formula & system & theory & Os 6s weight in the excess-electron MO of the relaxed anion [%] & Os 5d weight in the excess-electron MO of the relaxed anion [%] & RMS radius of the excess-electron orbital in the relaxed anion [angstrom] \\
\hline
gaseous OsBr & name: osmium monobromide & ωB97M-V//ωB97X-D3(BJ) & 65 & 32 & 1.8 \\